Experimentally, VO (Fm-3m) has a formation enthalpy of -426.8 kJ/mol (298 K). According to PBE+U, VO [Immm, #71] has a formation energy of -2.1 eV/atom.

At the r2SCAN level, CsAgO [Cmcm, #63] shows a formation energy of -0.8 eV/atom.

As measured, SnS (Pnma) has a formation enthalpy of -100 kJ/mol (298 K). According to r2SCAN, SnS [P213] has a formation energy of -0.4 eV/atom.

According to r2SCAN+rVV10, La3Mo4O16F [P-1] has a formation energy of -2.8 eV/atom.

According to r2SCAN, Rh2ZrIn [Fm-3m] has a formation energy of -0.8 eV/atom.

At the r2SCAN level, Rb5Au4O8F [Pmmm, #47] shows a formation energy of -1.1 eV/atom.

According to r2SCAN+U, LiLa2MoO6 [P21/c, #14] has a formation energy of -3.0 eV/atom.

Experimentally, Na2S (cubic, Fm-3m) has a formation enthalpy of -372 kJ/mol (298 K). At the r2SCAN level, Na2S [I41/acd, #142] shows a formation energy of -1.2 eV/atom.

According to PBE, Li2SnN2 [P-3m1, #164] has a formation energy of -0.2 eV/atom.

According to r2SCAN, Nb2Mn4FeB2 [Pmmn, #59] has a formation energy of -0.3 eV/atom.

According to r2SCAN, NaSrTc2O6 [I-42m] has a formation energy of -2.1 eV/atom.

At the r2SCAN level, Cs2KScBr6 [Fm-3m] shows a formation energy of -2.0 eV/atom.

According to HSEsol, AgAlSi2P4 [I-42m, #121] has a formation energy of -0.3 eV/atom.

At the r2SCAN level, NiVO3 [I4mm, #107] shows a formation energy of -1.9 eV/atom.

According to r2SCAN, CoAlSi [I4/mmm, #139] has a formation energy of -0.3 eV/atom.

At the PBEsol level, NdSn4Sb4 [P-3m1, #164] shows a formation energy of -0.2 eV/atom.